Simulation summary

| Crystal | Functional | Remark | Result |
|---|---|---|---|
| Cu Σ13(134) GB with a vacancy at the small-volume site and substitutional O at the large-volume site | r2SCAN meta-GGA | - | segregation energy per defect -0.828 eV; boundary energy 0.723 J/m²; excess volume 0.737 Å; specific resistance 0.759 fΩ m² |
| oxygen on a monolayer of Co on Ni on Co(0001) | the mean of r2SCAN and BEEF-vdW | - | O adsorption energy at 1/4 ML -2.71 eV; change in work function at 1/4 ML 0.53 eV; energy of swapping the top two layers under oxygen 0.12 eV/atom |
| As-on-Si substitution with 1 Ti, 2 Ge and 2 Si neighbours at the a-Ti0.62(Si,Ge)0.38-on-Si0.5Ge0.5 contact (layer 2, site 3, sample 2) | r2SCAN (VASP, unrelaxed, k points: 2) | - | segregation energy from the bulk -0.55 eV; shift of the electron barrier -0.230 eV |
| C-decorated (11-22) grain boundary of Ru (interstitial site no. 1) | r2SCAN meta-GGA | - | segregation energy per defect -1.01 eV; excess volume 0.290 Å; specific resistance 0.421 fΩ m² |
| substitutional Sn on Si site 1 of plane 2, with 4 Si nearest neighbors, in sample 2 of an amorphous Mo0.33Si0.67 contact to Si | r2SCAN (VASP, unrelaxed, k points: 4, spin orbit: False) | - | segregation energy from the bulk -0.06 eV; shift of the electron barrier -0.02 eV |
| Al_Si in the film at the a-Ti0.50(Si,Ge)0.50/Si0.5Ge0.5 interface (sample 11, site 1, coordination: 2 Ge, 2 Si) | r2SCAN meta-GGA | - | volume added by the dopant 3.98 Å³; energy left once the dopant is taken out 0.00013 eV; volume change left once the dopant is taken out, in size 0.29 Å³ |
| O2 on Rh(111) at -2% strain, with oxygen at 1/2 ML | BEEF-vdW (Quantum ESPRESSO, free layers: 2, k points: 12, layers: 4) | - | O2 dissociation barrier 0.63 eV; O2 dissociative adsorption energy -0.77 eV; work function before O2 arrives 6.61 eV |
| O on 2 ML Al/Ag(111) under -2.8% strain | HSE06 (our DFT code, free layers: 2, k points: 12, layers: 4) | - | O adsorption energy at 1/4 ML -4.62 eV; change in work function at 1/4 ML 0.08 eV |
| Sb for Si in plane 2 (site 1, with 4 Si as neighbours) at a contact of amorphous Mo0.33Si0.67 on Si, sample 4 | r2SCAN meta-GGA | - | volume added by the dopant 8.33 Å³; energy left once the dopant is taken out 0.00067 eV; volume change left once the dopant is taken out, in size 0.18 Å³ |
| oxygen on Mo(110), after 1000 L of O2 at 300 K | the mean of r2SCAN and BEEF-vdW | - | adsorption energy of the last O atoms -3.22 eV; mean O adsorption energy -3.78 eV |
| oxygen on a monolayer of Pt on Pd(111) at +2% strain | HSE06 (VASP, free layers: 3, layers: 6) | - | O adsorption energy from 1/2 to 1 ML 0.59 eV |
| Si¹⁺–Si¹⁺–O hopping pathway for Ge in Si(110)/SiO2 interface model D (entry 15, d_Si–Si = 2.33 Å, θ_Si–O–Si = 128°) | HSE06 hybrid DFT | the structure didn't stay intact | energy change in the hop 0.870 eV |
| O_ads on Pt(111) covered with one monolayer of Ru and then dosed with 300 L of O2 at 600 K | kinetic Monte Carlo on r2SCAN (VASP) | - | oxygen coverage 0.84 ML |
| Σ19(116) grain boundary in W with B at interstitial site 2 | r2SCAN (our DFT code, on a learned potential's structure, coarse mesh) | - | segregation energy per defect -3.83 eV; boundary energy 0.84 J/m² |
| P for Si in plane 3 (site 4, with 4 Si as neighbours) at a contact of amorphous Ti0.50Si0.50 on Si, wide sample 5 | HSE06 (our DFT code, unrelaxed) | - | segregation energy from the bulk -0.5 eV; shift of the electron barrier -0.432 eV |
| Tl hopping along Si³⁺-Si³⁺-O in amorphous SiO2 with an oxygen vacancy (entry 2: Si-Si 2.32 Å, Si-O-Si 117°) at +0.2% strain | HSE06 hybrid DFT | - | formation energy relative to the atom in crystalline Si 1.93 eV; energy change in the hop -2.52 eV; migration barrier 0.26 eV |
| Ga for Ge in plane 1 (site 3, with 1 Ti, 2 Ge and 1 Si as neighbours) at a contact of amorphous Ti0.33(Si,Ge)0.67 on Si0.5Ge0.5, sample 2 | r2SCAN (our DFT code, unrelaxed, k points: 2) | - | segregation energy from the bulk -0.05 eV; shift of the electron barrier 0.206 eV |
| a-Ti0.50(Si,Ge)0.50/Si0.5Ge0.5 interface model 22 with P_Ge in plane 5 (site 3, first shell of 2 Ge and 2 Si) | HSE06 + spin-orbit coupling | - | segregation energy from the bulk -0.44 eV; shift of the electron barrier -0.890 eV |
| O/Fe(110) (ε = +3%) | RPA (VASP, free layers: 2, k points: 12, layers: 4) | - | O adsorption energy at 1/4 ML -3.26 eV |
| Cu Σ11(332) grain boundary | LDA (CP2K, unrelaxed, basis: double-ζ polarised, grid ry: 600, mesh ang: 27, reach ang: 12, transmission mesh ang: 130) | - | specific resistance 0.183 fΩ m² |
| P hopping along Si⁴⁺-O-Si⁴⁺ in amorphous SiO2, model A (across 28: Si-O-Si 140°) | r2SCAN (VASP, relaxed, arrangements: 3) | - | energy change in the hop 0.210 eV |
| Ga_Si in the film at the a-Ti0.50Si0.50/Si interface (sample 3, site 1, neighbors: 4 Ti, 3 Si) | a tunnelling model on HSE06 + spin-orbit coupling | - | log10 of the contact resistivity in Ω cm² -7.97 |
| O/Ti(0001) after exposure to 3 L of O2 at 350 K | the mean of r2SCAN and BEEF-vdW | - | adsorption energy of the last O atoms -5.83 eV; mean O adsorption energy -6.03 eV |
| N hopping along Si⁰-Si¹⁺-O at a Si(111)/SiO2 interface, model B (entry 33: Si-Si 2.39 Å, Si-O-Si 136°) | HSE06 (VASP, on a learned potential's structure) | - | migration barrier 4.46 eV |
| the insertion of SiHCl into H3Si-NH2 | ωB97M-V (PySCF, def2-TZVPD) | - | reaction energy -192.85 kJ/mol |
| S-decorated (11-23) grain boundary of Ru (interstitial site no. 2) | r2SCAN (our DFT code, on a learned potential's structure, grain ang: 15, mesh ang: 32, relaxed ang: 10) | - | segregation energy per defect -2.41 eV |
| Si hopping along O-Si⁴⁺-O at a Si(001)/SiO2 interface, model A (around 18: Si-O-Si 144° and 154°) | r2SCAN (CP2K, on a learned potential's structure) | - | migration barrier 1.77 eV |
| a Σ27(115) grain boundary in Ir, second form, with C in hole 1 | r2SCAN meta-GGA | - | segregation energy per defect -2.07 eV; boundary energy 0.0800 J/m²; excess volume 0.536 Å |
| sample 23 of the junction between amorphous Ti0.50Si0.50 and the underlying Si with one Sn atom in an interstice of the film (site 1, coordination shell of 4 Ti and 5 Si) | r2SCAN meta-GGA | - | volume added by the dopant 18.0 Å³; energy left once the dopant is taken out 0.00058 eV; volume change left once the dopant is taken out, in size 0.030 Å³ |
| substitutional P on Si site 1 (1 Co and 3 Si neighbors) in layer 1 of the a-Co0.50Si0.50/Si interface (sample 2) | r2SCAN (VASP, relaxed, k points: 4) | - | segregation energy from the bulk -0.91 eV; shift of the electron barrier -0.190 eV; volume added by the dopant -0.480 Å³ |
| Σ5(310) Cu grain boundary with C at interstitial sites 1 and 3 | PET-MAD (a learned potential) | - | segregation energy per defect -0.28 eV; boundary energy 0.5 J/m²; excess volume 0.687 Å |
| O_ads on Ir(111) covered with one monolayer of Rh and then dosed with 30 L of O2 at 400 K | kinetic Monte Carlo on the mean of r2SCAN and BEEF-vdW | - | oxygen coverage 0.48 ML |